DFT results

With r²SCAN, we obtain for the (110) surface of Y8C4Bi in C2/m (3.5 Å film) a mean distance to the closest neighbouring atom of 2.347 Å, a separation of the film's two opposite outermost atomic planes of 2.776 Å and a smallest interatomic separation of 2.241 Å.
With HSE06, we obtain for the (010) surface of CsCNSe in Pnma (15.9 Å film) a calculated direct band gap of 4.722 eV.
Calculations on Sc2GeSe in R-3m with BEEF-vdW yield a calculated bandgap energy of 0.00 eV.
With HSE06, we obtain for the Heusler NbCo$_2$Al(110) surface in Fm-3m (4.2 Å thin film) (remark: doubtful: it includes the strain energy of another functional's geometry) an E$_{surf}$ of 2.63 J/m².
With MS-PBEl, we obtain for a neutral O interstitial in Cs4O5At in I4 (30-atom cell) (remark: doubtful: the average over energy may be far from the value at the Fermi level itself, and can even change the other way) an electronic DOS in a window of about ±0.4 eV centered on the Fermi energy of 0.364 states/eV per atom.
Calculations on NdAlH6 in R-3m with r²SCAN yield a magnetic moment per atom of 0.38 μ_B/atom.
With HSE06, we obtain for a Ta atom occupying an Y lattice site in Y$_2$RuAgC in P4/mmm (sublattice concentration 1/12) an energy of substitution of 1.67 eV.
Calculations on a neutral C interstitial in CaBi in P4/mmm (32-atom supercell, Bi-rich conditions) with PET-OMat-S (machine-learned potential) yield a formation energy E$_f$ of 2.62 eV.
Calculations on the CoAs$_2$O$_6$(11-20) surface in P-31m (7.2 Å thin film) with HSE06 (remark: not the ground state) yield an E$_{surf}$ of 1.26 J/m².
Calculations on In3GaP2Sb2 in Amm2 with PBEsol yield a mean atomic volume of 28.3 Å3/atom.
Calculations on neutral antisite Ti on the Bi sublattice in Ti$_7$Bi in I4/mmm (32-atom host supercell) with OFR2 yield an electronic DOS in a window of about ±0.4 eV centered on the Fermi energy of 1.356 states/eV per atom.
Calculations on the Ca$_4$Pt$_3$(10-11) surface in R-3m (12.4 Å thin film) with r²SCAN yield an E$_{surf}$ of 0.90 J/m².
Calculations on the Ti$_2$Ru(010) surface in Cmcm (19.8 Å thin film) with vdW-DF-cx yield an electronic DOS in a window of about ±0.2 eV centered on the Fermi energy of 1.010 states/eV per atom.
With r²SCAN+SOC, we obtain for the MgY$_2$Cu$_2$(100) surface in P4/mbm (11.4 Å thin film) (remark: doubtful) an electronic DOS in a window of about ±0.2 eV centered on the Fermi energy of 0.787 states/eV per atom.
With BLYP, we obtain for TaPd$_8$ in I4/mmm an electronic DOS in a window of about ±0.2 eV centered on the Fermi energy of 0.717 states/eV per atom.
Calculations on a Co atom occupying a Hf lattice site (4-fold site) in Hf$_3$Ge$_2$ in P4/mbm (sublattice concentration 1/18) with PBEsol+DMFT yield a max. long-lived d moment (PM state) of 1.366 μ_B and a largest instantaneous d-electron local moment of 1.769 μ_B.
With HSE06, we obtain for the BeCd$_2$ZnS$_4$(11-20) surface in R3m (3.8 Å thin film) an electron affinity of 3.23 eV.
With HSE06, we obtain for a Si atom occupying a Ga lattice site in GaAl$_2$As$_2$Sb in Imm2 (sublattice concentration 1/9) a calculated largest energy gap near the Fermi level of 1.285 eV and a calculated energy separation between the highest filled and lowest empty states of 0.000 eV.
Calculations on neutral antisite Ti on the Au sublattice in Ti$_4$AuAg in P4/mmm (24-atom host supercell) with r²SCAN yield an average outward relaxation of the first-neighbor shell around the defect of -0.008 Å and a largest displacement of a host atom of 0.034 Å.
With LDA, we obtain for a neutral P interstitial in Zr$_2$Cu$_2$P$_3$ in P-1 (28-atom host supercell) an electronic DOS in a window of about ±0.4 eV centered on the Fermi energy of 0.361 states/eV per atom.
With PET-OMat-S (machine-learned potential), we obtain for CuAlSeTe in I2$_1$2$_1$2$_1$ a mean atomic volume of 25.0 Å3/atom.
Calculations on the CdHg$_2$Zn$_2$Se$_5$(010) surface in Imm2 (8.3 Å thin film) with HSE06 yield a calculated direct band gap of 1.668 eV.
With PBEsol0, we obtain for a N atom occupying an O lattice site (6-fold site) in Ba$_3$LaRu$_2$O$_9$ in P6$_3$/mmc (sublattice concentration 1/18) (remark: doubtful) a calculated largest energy gap near the Fermi level of 1.613 eV and a calculated energy separation between the highest filled and lowest empty states of 1.613 eV.
With r²SCAN, we obtain for SrNiSi$_2$ in R3m a cell parameter a of 3.912 Å, a lattice constant c of 17.46 Å, a D$_{calc}$ of 4.359 g cm⁻³, a mean distance to the closest neighbouring atom of 2.540 Å and a smallest interatomic separation of 2.290 Å.
With r²SCAN, we obtain for a neutral Ag vacancy (site 1 of 3) in Ag$_5$Al in Pmmn (24-atom host supercell) an average outward relaxation of the first-neighbor shell around the defect of -0.037 Å and a largest displacement of a host atom of 0.066 Å.
Calculations on MoSCl$_3$ in P-1 with r²SCAN+rVV10 yield a maximum site-projected spin moment of 0.762 μ_B.
Calculations on MgLa$_4$Co in F-43m with r²SCAN yield an electronic DOS in a window of about ±0.4 eV centered on the Fermi energy of 1.045 states/eV per atom.
Calculations on a neutral W vacancy in TaWSe$_4$ in Pmma (24-atom supercell, referenced to the pure elements) with OFR2 (remark: doubtful: it includes the strain energy of another functional's geometry) yield a formation energy E$_f$ of 3.35 eV.
Calculations on the Fe$_2$Pt$_2$Ni$_3$(100) surface in C2/m (4.1 Å thin film) with PBEsol yield a magnetic moment per atom of 1.30 μ_B/atom.
With r²SCAN+D3(BJ)-ATM, we obtain for the ordered Hg$_{0.75}$Zn$_{0.25}$Te(100) surface in I-42m (12.8 Å thin film) (remark: doubtful: it includes the strain energy of another functional's geometry) an E$_{surf}$ of 0.49 J/m².
With r²SCAN, we obtain for an Al atom occupying a B lattice site in Ca$_3$BSbO$_3$ in P6$_3$/mmc (sublattice concentration 1/6) an energy of substitution of 1.01 eV.
Calculations on a neutral C vacancy (next to 4 Nb and 2 V) in NbVC in C2/m (36-atom supercell, referenced to the pure elements) with r²SCAN yield a formation energy E$_f$ of 2.77 eV.